Within HSE06+D3(BJ), C7H5Br2NO2 (space group P-1) (-3% uniaxial strain along [001], other dimensions held) (remark: doubtful) is found to have a mean electron mass of 4.72 m_e.

Rb2VCl2Br4 (space group I4/mmm) (moments aligned in the same direction) was studied in PBEsol, where its density of states within about 0.4 eV of the Fermi level equals 0.437 states/eV per atom, its spin polarisation near the Fermi level equals 98.23 % and its largest spin moment on one atom equals 1.048 μB.